Simulation summary

F3GaRb in P-1; r2SCAN+D3(BJ)-ATM+SOC; atomic volume 18.5 Å³/atom
Pt in I4/mmm, (110) surface, 7.1 Å film; WC; computed band-gap energy 0.00 eV [experiment: bulk Pt (phase not stated): band gap 0 eV (a metal, no gap)]
Al6Ni5Pt in Pmmm, V_Al (q = 0) defect (next to 6 Al and 8 Ni), 24-atom cell; SOGGA11; density of states N(E) averaged over approximately E_F ± 0.4 eV 0.518 states/eV per atom
Nb4RhPt3 in P4/mmm, (110) surface, 3.9 Å film; hybrid DFT (HSE06); computed band-gap energy 0.00 eV